Simulation summary

Task: estimate the r²SCAN+D3(BJ) result for β-Hg2MoO4 in P21/c (+0.8% uniaxial strain along [001]).
Answer: maximum distance from Hg to its first-shell neighbors 2.213 Å and ⟨ε_⊥⟩ -0.306 %

Q: What does PBE give for PbHf2SiO8 in #3?
A: The formation enthalpy is -2.53 eV/atom.

Q: What does rev-vdW-DF2 give for a sheet of GeSb2Se4 (-0.8% biaxial strain in its plane)?
A: The total energy per atom referenced to zero strain is 1.040 meV atom⁻¹ and the mean in-plane 2D stress (positive = tensile) is -1.029 N/m.

Q: What does PBEsol give for ScTaNb2Mn2 intermetallic in #44 (-3% biaxial strain in the (001) plane)?
A: The calculated band-gap energy is 0.00 eV.